First-principles data

r2SCAN predicts that a Zn atom (bonded to 4 O; to 5 O without the defect; 2.87 Å from the defect) at an O vacancy with one H 2.9 Å away (charge -1; as H on metal; the missing O was bonded to 1 In and 3 Zn; the metals nearest to the vacant site are Zn at 1.5 Å, Zn at 1.6 Å, Zn at 1.9 Å, In at 2.7 Å and In at 2.9 Å) in non-crystalline In-Zn oxide of metal composition In:Zn = 1:2 (remark: not checked against measurements; a learned potential made the glass; metals trap two of the electrons, and in HSE06 such forms are almost never as stable as charge +1; without the cell's charged background, about 0.2 eV higher per unit of positive charge; with the core hole its sign may differ) has an initial-state Zn 1s binding-energy shift (relative to its element's mean in the defect-free film) of 0.07 eV and an initial-state Zn 1s binding-energy shift (relative to the same atom without the defect) of 0.10 eV.